Computed values

Crystal	Functional	Remark	Result
O-covered Re(0001) prepared by dosing 14 L of O2 at 400 K	kinetic Monte Carlo on the mean of r2SCAN and BEEF-vdW	a saddle wasn't confirmed	O adatom coverage 0.55 ML
Ga hop in model C, entry 30 (thick Si(001)/SiO2 interface, path Si(0)-Si(+2)-O, r(Si-Si) = 2.33 Å, θ(Si-O-Si) = 141°)	PET-MAD (a learned potential)	-	total-energy change for the migration step 1.13 eV; migration barrier E_m 1.76 eV
substitutional indium impurity at the amorphous-Ti0.50Si0.50-on-Si contact (sample 4, atomic plane 2, Si site 4, first shell of 1 Ti and 4 Si)	a tunnelling model on r2SCAN (VASP, relaxed, spin orbit: False)	-	log₁₀(ρ_c in Ω·cm²) -8.72
reaction in which AlF inserts into the bond between H3Si and SiH2Cl	OrbMol (a learned potential, on PBE0 structures)	-	E(TS) − E(separated reactants) for insertion 134.54 kJ mol⁻¹; ΔE_rxn -39.78 kJ mol⁻¹; E_T − E_S of the attacking species 70.23 kJ mol⁻¹
isolated H2FSi–OH molecule	OrbMol (a learned potential, on PBE0 structures)	-	Si–O BDE 5.659 eV; reaction energy with a CF radical -2.158 eV
P-for-Si substitution in layer 3 of a-Ti0.33(Si,Ge)0.67/Si0.5Ge0.5 interface sample 3 (site 1, NN: 1 Ge + 3 Si)	HSE06 + spin-orbit coupling	-	segregation energy relative to the bulk -0.849 eV; change in electron Schottky barrier height -0.798 eV
hydrogen diffusion via Si⁰-Si³⁺-O in Si(110)/SiO2 interface model H (entry 52, d(Si-Si) = 2.31 Å, ∠Si-O-Si = 146°)	PET-MAD (a learned potential)	-	total-energy change for the migration step 0.368 eV; migration barrier E_m 1.47 eV
Sb substituting for Ge in plane 4 (site 3, 2 Ge and 2 Si neighbors) at the a-Ti0.50(Si,Ge)0.50/Si0.5Ge0.5 interface, sample 22	PET-MAD (a learned potential, unrelaxed)	-	segregation energy relative to the bulk -0.0858 eV
carbon moving from the NH-substituted O site past Si⁴⁺ to O at the interface between Si(001) and SiO2 (model A, Si–O–Si angles of 148° and 114° around site 25)	PET-MAD (a learned potential)	-	total-energy change for the migration step 1.81 eV; migration barrier E_m 4.24 eV
Al for Si in plane 2 (site 1, with 4 Si as neighbours) at a contact of amorphous Ti0.50Si0.50 on Si, sample 14	a tunnelling model on HSE06 (our DFT code, unrelaxed)	-	log₁₀(ρ_c in Ω·cm²) -8.73
B in a void of the film (site 2, with 1 Ti and 2 Si as neighbours) at a contact of amorphous Ti0.50Si0.50 on Si, sample 4	PET-MAD (a learned potential, unrelaxed)	-	segregation energy relative to the bulk 1.09 eV
O2 on Au_ML/Nb(110) (θ_O = 1/2 ML)	PET-MAD (a learned potential)	-	barrier to O2 dissociation 1.5 eV; dissociative adsorption energy of O2 0.664 eV
Si hopping along C(for Si²⁺)-O-Ge(for Si³⁺) at a Si(111)/SiO2 interface, model A (across 12: Si-O-Si 135°)	HSE06 hybrid DFT	-	energy of formation relative to the atom in the silicon crystal 0.935 eV; migration barrier E_m 2.75 eV
reaction in which AlF inserts into the bond between H3Sn and PH2	ωB97M-V (PySCF, def2-TZVPD)	-	prereactive complex binding energy 12.71 kJ mol⁻¹; E(TS) − E(separated reactants) for insertion 84.44 kJ mol⁻¹; ΔE_rxn -87.73 kJ mol⁻¹
Ge hopping along Si⁰-C(for Si²⁺)-O at a Si(001)/SiO2 interface, model B (entry 12: Si-Si 2.34 Å, Si-O-Si 138°) at +4.0% strain	r2SCAN (VASP, relaxed, arrangements: 3)	-	energy of formation relative to the atom in the silicon crystal 2.75 eV; total-energy change for the migration step -2.96 eV
atomic oxygen on the Al monolayer supported on Pt/Ag(111)	PET-MAD (a learned potential)	-	O adsorption energy at 1/4 ML coverage -5.49 eV; differential adsorption energy of oxygen on going from 1/4 to 1/2 monolayer -6.14 eV; O adsorption energy (θ = 1/2 → 1 ML) -6.87 eV; perpendicular O vibrational frequency at 1/4 ML 441 cm^-1
B_Ge in the film at the a-Ti0.50Ge0.50/Ge interface (sample 1, site 4, neighbors: 6 Ti, 2 Ge)	r2SCAN (VASP, relaxed)	-	segregation energy relative to the bulk -0.0239 eV; change in electron Schottky barrier height 0.0252 eV; volume increase due to the dopant -12.1 Å3
S-decorated Mo Σ5(310) grain boundary (one S in void 1, one substituting for Mo at the compressed site)	PET-MAD (a learned potential)	-	grain boundary segregation energy per defect -1.93 eV; excess volume per unit grain boundary area 1.76 angstrom
+1.5%-strained palladium (111) surface with adsorbed O atoms	PET-MAD (a learned potential)	-	O adsorption energy at 1/4 ML coverage -2.33 eV; differential adsorption energy of oxygen on going from 1/4 to 1/2 monolayer -1.71 eV; O adsorption energy (θ = 1/2 → 1 ML) -0.362 eV; perpendicular O vibrational frequency at 1/4 ML 449 cm^-1
Sb for Si in plane 1 (site 5, with 1 Ti and 4 Si as neighbours) at a contact of amorphous Ti0.50Si0.50 on Si, wide sample 6	PET-MAD (a learned potential, unrelaxed)	-	segregation energy relative to the bulk -0.0848 eV
Σ3(112) twin boundary in Cu with O occupying interstitial position 1	r2SCAN (our DFT code, on a learned potential's structure, mesh ang: 32)	-	grain boundary segregation energy per defect -0.88 eV; grain boundary energy (GBE) -0.227 J/m²
sample 3 of the contact of amorphous Ni0.50Si0.50 on silicon with Si replaced by In at plane 3, site 1 (4 Si neighbours)	r2SCAN (VASP, relaxed, spin orbit: False)	-	segregation energy relative to the bulk -0.00394 eV; change in electron Schottky barrier height 0.0856 eV; volume increase due to the dopant 6.36 Å3
sample 1 of the contact of amorphous Ti0.33Si0.67 on silicon with Si replaced by P at plane 5, site 1 (4 Si neighbours)	a tunnelling model on r2SCAN (VASP, relaxed, force limit: 0.01)	-	log₁₀(ρ_c in Ω·cm²) -9.55
O adlayer formed by exposing a monolayer of Pt on Ir(111) to 1000 langmuir of O2 at 400 K	kinetic Monte Carlo on the mean of r2SCAN and BEEF-vdW	-	O adatom coverage 0.00 ML
Si atom jump along Si(1+)–Si(1+)–O (entry 61, d(Si–Si) = 2.31 Å, θ(Si–O–Si) = 150°) in Si(110)/SiO2 interface model A at a strain of -0.1%	r2SCAN (CP2K, on a learned potential's structure, mesh: 2)	-	energy of formation relative to the atom in the silicon crystal 4.36 eV; total-energy change for the migration step -2.24 eV
S diffusion (q = +1) via the O–Si⁴⁺–O path around site 15 (∠Si–O–Si = 143° and 135°) in Si(001)/SiO2 interface model B at a strain of -1.5%	PET-MAD (a learned potential)	-	total-energy change for the migration step 1.10 eV; migration barrier E_m 1.26 eV
sulfur dopant replacing germanium at site 7 of plane 1, next to 3 Ti, 2 Ge and 1 Si atoms, in an amorphous Ti0.50(Si,Ge)0.50 contact to Si0.5Ge0.5 (wide sample 3)	a tunnelling model on r2SCAN (VASP, unrelaxed)	-	log₁₀(ρ_c in Ω·cm²) -9.08
O hopping along Si⁰-Si³⁺-O at a Si(111)/SiO2 interface, model A (entry 2: Si-Si 2.34 Å, Si-O-Si 122°)	PET-MAD (a learned potential)	-	total-energy change for the migration step 4.44 eV; migration barrier E_m 4.92 eV
O hopping along Si⁰-Si³⁺-BH(for O) at a Si(111)/SiO2 interface, model E (entry 50: Si-Si 2.34 Å, Si-O-Si 136°) at -1.5% strain with charge +1	r2SCAN (VASP, relaxed, test path: True)	-	total-energy change for the migration step -0.808 eV; migration barrier E_m 1.95 eV
Cu Σ5(310) GB (C_i at site 2, S_Cu at the expanded site, Cu vacancy at the compressed site)	PET-MAD (a learned potential)	-	grain boundary segregation energy per defect -0.607 eV; grain boundary energy (GBE) 0.442 J/m²; excess volume per unit grain boundary area 1.39 angstrom
Si(111)/SiO2 interface (model A, -3.1% strain) with P hopping along the O–Si⁴⁺–O segment around site 20 (Si–O–Si bond angles: 140°, 120°)	HSE06 hybrid DFT	-	total-energy change for the migration step -0.115 eV; migration barrier E_m 2.55 eV
As hopping along Si²⁺-Si³⁺-O at a Si(111)/SiO2 interface, model A (entry 72: Si-Si 2.28 Å, Si-O-Si 149°) at -7.0% strain	PET-MAD (a learned potential)	-	energy of formation relative to the atom in the silicon crystal 2.73 eV; total-energy change for the migration step 1.46 eV